Simulation summary

Formula & Space group & Functional & Bulk modulus [GPa] \\
\hline
ordered Cs$_{0.5}$Rb$_{0.5}$SnF$_3$ & Amm2 & PBEsol & 15 \\
MgZn4O5 & R-3m & SevenNet-0 (machine-learned potential) & 171 \\